First-principles data

[r2SCAN] MgTl2Cl4 (space group C2/m): theoretical lowest direct band-gap energy E_dir = 4.090 eV
[HISS] RbAgH2Br4(010) slab (space group #23), 12.1 Å film: theoretical lowest direct band-gap energy E_dir = 4.954 eV